Calculated properties

Q: What does TASK give for an O-vacancy defect near the HfO2(100) (orthorhombic)/Al2O3 (amorphous) interface (5.8 Å from interface 2 on the orthorhombic HfO2 side, site coordinated by 3 Hf) (remark: one site in one model; shallow levels aren't counted)?
A: The stable charge state with the Fermi level at the VBM of orthorhombic HfO2 is 2 e and the thermodynamically stable charge state at E_F = E_CBM of orthorhombic HfO2 is -2 e.